Computed values

We ran HSE06 on Mg on Hf's site next to interstitial H in monoclinic HfO2 (P21/c) and found that its metastable transition level above valence band (0/-1) is 0.70 eV, its metastable transition level below conduction band (0/-1) is 4.99 eV, its metastable transition level above valence band (-2/-3) is 3.53 eV and its metastable transition level below conduction band (-2/-3) is 2.16 eV.
We ran r²SCAN with HSE06 band edges on H_i in α-B and found that its transition level above valence band (+1/-1) is 1.31 eV and its transition level below conduction band (+1/-1) is 0.79 eV.